Simulation summary

Calculations on LaO(NO3) (lanthanum oxynitrate) (Pcca, No. 54) with r2SCAN+rVV10 yield a magnitude of e²qQ/h at the N site of 0.456 MHz and a max. NQR freq. (N) of 0.401 MHz.